We ran r2SCAN on an O atom (neighbours Ga at 1.87 Å (which has 5 O), Zn at 1.91 Å (4 O), In at 2.10 Å (5 O); 2.56 Å from the defect) at interstitial H (charge -1; as H on metal; nearest metals Zn at 1.6 Å, In at 2.0 Å, Zn at 2.5 Å, Zn at 2.5 Å and Ga at 3.0 Å) in amorphous InGaZnO₄ (remark: not checked against measurements; a learned potential made the glass; usually not the lowest form at this charge; without the cell's charged background, about 0.2 eV higher per unit of positive charge; with the core hole its sign may differ) and found that its O 1s binding energy shift in the initial-state approximation, relative to the O mean in the pristine film is -0.43 eV and its O 1s binding energy shift in the initial-state approximation, relative to the same atom without the defect is -0.73 eV.